Calculations on RbSmPb (Pnma) with DFT-r2SCAN yield a formation energy of -0.40 eV/atom.
Calculations on the lead mercury chloride Pb<sub>2</sub>HgCl<sub>6</sub> (P-6) with r²SCAN+rVV10 yield a formation energy of -1.21 eV/atom.
Calculations on LiN (P4/mmm) with DFT-r2SCAN yield a formation energy of -0.33 eV/atom.
Calculations on Fe<sub>2</sub>OCl<sub>2</sub> (Fddd) with r²SCAN+U yield a formation energy of -1.29 eV/atom.
With r²SCAN+rVV10, we obtain for the thallium selenide Tl<sub>2</sub>Se<sub>3</sub> (Cmc2<sub>1</sub>) (non-spin-polarized) a formation energy of -0.27 eV/atom.
With DFT-r2SCAN, we obtain for ScTiNb<sub>2</sub>CN<sub>3</sub> (P3m1) a formation energy of -1.57 eV/atom.
With DFT-r2SCAN, we obtain for the strontium nickel boride SrNi<sub>3</sub>B<sub>2</sub> (P6/mmm) a formation energy of -0.19 eV/atom.
Calculations on SrAlSn intermetallic (P-6m2) with DFT-r2SCAN yield a formation energy of -0.51 eV/atom.
With r²SCAN+rVV10, we obtain for ThCo<sub>3</sub>Ni<sub>2</sub> intermetallic (P6/mmm) a formation energy of -0.19 eV/atom.
Calculations on Fe3Al2Ge3 (P-1) with DFT (LDA) yield a formation energy of -0.31 eV/atom.
Calculations on USiB (Imma) (non-spin-polarized) with DFT-r2SCAN yield a formation energy of -0.27 eV/atom.
Calculations on the copper manganese sulfide CuMn<sub>2</sub>S<sub>3</sub> (Cc) with DFT-r2SCAN yield a formation energy of -0.81 eV/atom.
Calculations on LiAgAl2S4 (I-4) with DFT-r2SCAN yield a formation energy of -1.20 eV/atom.
With DFT-PBE, we obtain for CaCo<sub>5</sub> intermetallic (P6/mmm) a formation energy of 0.09 eV/atom.
With LAK, we obtain for the potassium sodium lithium phosphide KNaLiP (P2<sub>1</sub>/m) a formation energy of -0.52 eV/atom.
Calculations on Ba<sub>2</sub>CrSbO<sub>6</sub> (Fm-3m) with r²SCAN+rVV10 yield a formation energy of -2.60 eV/atom.
Calculations on FeUN<sub>2</sub>Br<sub>2</sub> (Cmcm) with r²SCAN+rVV10 yield a formation energy of -0.98 eV/atom.
With r²SCAN+rVV10, we obtain for TiSi<sub>2</sub>S<sub>4</sub>Cl<sub>3</sub> (Imma) a formation energy of -1.22 eV/atom.
Calculations on SbB<sub>3</sub>O<sub>6</sub> (P1) with DFT-PBE yield a formation energy of -2.11 eV/atom.
With r²SCAN+rVV10, we obtain for HfZrI6 (Pmn21) a formation energy of -1.06 eV/atom.
With DFT-r2SCAN, we obtain for CeNiGeN (P4/nmm) a formation energy of -0.98 eV/atom.
With r²SCAN+U, we obtain for LiCo2(PO4)2 (C2) a formation energy of -2.08 eV/atom.
With DFT-PBE, we obtain for the potassium cobalt sulfide K<sub>3</sub>CoS<sub>3</sub> (C2/m) a formation energy of -0.85 eV/atom.
With r²SCAN+rVV10, we obtain for AcCuO2 (R-3m) a formation energy of -2.46 eV/atom.
With DFT-r2SCAN, we obtain for YNi<sub>2</sub>B<sub>2</sub>C (I4/mmm) a formation energy of -0.56 eV/atom.
With DFT-r2SCAN, we obtain for the sodium yttrium ruthenium hydride NaYRuH<sub>6</sub> (F-43m) a formation energy of -0.59 eV/atom.
Calculations on LuPaIr<sub>2</sub> intermetallic (Pmmn) with DFT-r2SCAN yield a formation energy of -1.00 eV/atom.
With r²SCAN+D4, we obtain for LaBi<sub>3</sub>O<sub>4</sub>Te<sub>2</sub> (P-1) a formation energy of -1.58 eV/atom.
Calculations on Pb<sub>3</sub>Ga<sub>10</sub>GeO<sub>20</sub> (C2/m) with DFT-r2SCAN yield a formation energy of -1.93 eV/atom.
Calculations on Eu<sub>3</sub>(PO<sub>4</sub>)<sub>2</sub> (P-3m1) with r²SCAN+rVV10 yield a formation energy of -3.08 eV/atom.
Calculations on Ca<sub>2</sub>MnO<sub>3</sub>Br (Cmcm) with DFT-PBE yield a formation energy of -2.36 eV/atom.
With DFT-r2SCAN, we obtain for Li<sub>3</sub>Ta<sub>2</sub>S<sub>4</sub>Cl (R-3m) a formation energy of -1.53 eV/atom.